We ran DD-PBE0 on rhombohedral cesium hexafluorobromate (CsBrF6) (R-3m, rhombohedral) (uniaxial strain ε = +1.5% along [0001]) and found that its calculated minimum direct energy gap is 7.751 eV.

When Cd2InBiO6 (R3) is calculated with QSGW, the calculated minimum direct energy gap is 2.029 eV.